Simulation summary

| crystal | space group | system | theory | result |
|---|---|---|---|---|
| GaP (gallium phosphide) | F-43m | interstitial Li atom at the Ga-type core of a perfect 60-degree dislocation, Burgers vector 1/2⟨110⟩, line along ⟨110⟩, glide plane (111), core structure: glide set, with a 5/7 ring and a single period, one defect per 15.4 Å of line | r²SCAN | shortest interatomic distance from Li in the bulk crystal (charge state +1) 2.39 Å; q_Löwdin(Li), bulk, defect charge +1 0.77 e |
| SiC (silicon carbide) | P6_3mc | Li_i at the 30° Si-core Shockley partial in the basal plane, 4H polytype, Burgers vector 1/3⟨1-100⟩, line along ⟨11-20⟩, glide plane (0001), core structure: glide set, with its core atoms paired along the line, one defect per 12.3 Å of line | r²SCAN | distance between Li and its closest neighboring atom at the core, charge +1 2.04 Å; Löwdin atomic charge of Li at the dislocation core (defect charge state +1) 0.79 e; distance r from the core center, most stable site, charge state +1 0.8 Å; excess Voronoi volume of its most stable site in the clean dislocation core, for charge state +1 5.3 % |